A surface Si atom (bonded to C and 2 Si, and to O of the adsorbate; 1.6 Å below the adsorbate-free surface's top heavy atom) beside reacted H2O2 (split into H2O (with no bond to the surface) and O (on Si)) on fully CH₃-functionalized Si(111), one CH₃ per top-layer atom (areal coverage of 0.87 per square nanometer) was studied in r²SCAN ΔSCF on r²SCAN+rVV10 geometries (remark: other products may be lower), where its Si 2p3/2 core-level binding energy (CLBE, from the surface's pre-adsorption vacuum level, aligned to one measured peak) equals 103.93 eV, its XPS chemical shift of Si 2p3/2 from the substrate component equals 0.88 eV, its initial-state contribution to the Si 2p3/2 core-level shift relative to the substrate peak equals 0.27 eV and its final-state (screening) contribution to the Si 2p3/2 binding energy shift from the substrate line equals 0.61 eV.
Within r²SCAN ΔSCF on r²SCAN+rVV10 geometries, a surface Si atom (bonded to 3 O, and to O of the adsorbate; 0.5 Å below the adsorbate-free surface's top heavy atom) beside reacted atomic O (turned into OH (with H from the slab, on Si)) on α-cristobalite SiO2(101) with 4.9 Si-H per nm² (coverage 0.61 per nm²) (remark: its lab check passed, but had no case like this; other products may be lower) is found to have a Si 2p3/2 core-level binding energy (CLBE, from the surface's pre-adsorption vacuum level, aligned to one measured peak) of 108.42 eV, a XPS chemical shift of Si 2p3/2 from the substrate component of 0.05 eV, an initial-state contribution to the Si 2p3/2 core-level shift relative to the substrate peak of -0.10 eV and a final-state (screening) contribution to the Si 2p3/2 binding energy shift from the substrate line of 0.15 eV.
A surface Si atom (bonded to 3 N, and to Cl of the adsorbate; 0.4 Å below the adsorbate-free surface's top heavy atom) beside intact adsorbed SiCl4 on clean β-Si₃N₄(0001) slab (areal coverage of 0.67 per square nanometer) was studied in PBEsol ΔSCF on r²SCAN+rVV10 geometries (remark: its lab check passed, but had no case like this; the surface is metastable, as it has a lower form; at best metastable, as a reacted form is lower), where its Si 2p3/2 core-level binding energy (CLBE, from the surface's pre-adsorption vacuum level, aligned to one measured peak) equals 108.08 eV and its XPS chemical shift of Si 2p3/2 from the substrate component equals 1.36 eV.
Within r²SCAN ΔSCF on r²SCAN+rVV10 geometries, a surface Si atom (bonded to 4 Co and 2 Si, and to Hf of the adsorbate; 1.5 Å below the adsorbate-free surface's top heavy atom) beside reacted HfCl4 (split into Cl3Hf (on Co and Si) and Cl (on Co and Si)) on adsorbate-free CoSi₂(111) cut to expose an intact Si-Co-Si sandwich layer (areal coverage of 0.91 per square nanometer) (remark: its lab check passed, but had no case like this; other products may be lower) is found to have a binding energy of the Si 2p3/2 photoemission line (zero at the Fermi level, calibrated using one measured line) of 99.33 eV, a XPS chemical shift of Si 2p3/2 from the substrate component of -0.06 eV, an initial-state contribution to the Si 2p3/2 core-level shift relative to the substrate peak of 0.01 eV and a final-state (screening) contribution to the Si 2p3/2 binding energy shift from the substrate line of -0.07 eV.